Simulation summary

At the r2SCAN level, Li4Ca3Sn2N6 [No. 12] shows an electron effective mass along an axis tilted 10 degrees from [10−1] of 0.24 m₀, an electron m* (∥ b) of 0.28 m₀ and an electron effective mass along an axis tilted 7 degrees from [101] of 0.42 m₀.
At the r2SCAN level, Cu2(AsO4)Cl [P21/m] shows an electron m* (∥ b) of 9.7 m₀, an electron effective mass along an axis tilted 3 degrees from [101] of 12 m₀ and an electron effective mass along an axis tilted 8 degrees from [10−1] of 15 m₀.
According to r2SCAN+rVV10, Cs2EuMgSb2 [No. 115] has a me* in the ab plane of 0.30 m₀ and an electron effective mass along the c axis of 0.61 m₀.
According to r2SCAN, CdBeS2 [Pna21] has an electron m* (∥ b) of 0.28 m₀, an electron effective mass along the c axis of 0.28 m₀ and a conduction-band effective mass along a of 0.39 m₀.
At the r2SCAN+rVV10 level, SbTeAt [No. 12] shows an electron m* (∥ b) of 0.15 m₀, a me* (9° from c*) of 0.18 m₀ and an electron effective mass at 9° from the a axis of 1.0 m₀.
According to r2SCAN+U+rVV10, C12H18MnO14S2 [P-1] has an effective electron mass along a direction 16° from [010] of 1.9 m₀, an effective mass of conduction electrons along a direction inclined 16° to the reciprocal lattice vector a* of 3.1 m₀ and a me* (2° from c*) of 36 m₀.
According to r2SCAN+rVV10, RbSnH [No. 11] has an electron m* (∥ b) of 0.078 m₀, a me* (14° from c*) of 0.29 m₀ and an electron effective mass at 14° from the a axis of 3.5 m₀.
According to r2SCAN+U+rVV10, Cs2InTiI6 [C2/m] has a conduction-band effective mass at 9° from the c axis of 1.2 m₀, an electron m* (∥ b) of 9.0 m₀ and an effective mass of conduction electrons along a direction inclined 9° to the reciprocal lattice vector a* of 12 m₀.
According to r2SCAN, LiSrCuF6 [No. 149] has a me* in the ab plane of 9.3 m₀ and an electron effective mass along the c axis of 12 m₀.
At the r2SCAN+rVV10 level, K2Ag2PuSe4 [No. 12] shows an electron m* (∥ b) of 3.0 m₀ and a conduction-band effective mass along a of 12 m₀.
According to r2SCAN+U+rVV10, Rb3Mn2I2Br5 [No. 139] has a me* in the ab plane of 0.34 m₀ and an electron effective mass along the c axis of 1.4 m₀.
According to r2SCAN, DyLuCu2O2Se2 [P4mm] has a me* in the ab plane of 0.22 m₀ and an electron effective mass along the c axis of 0.38 m₀.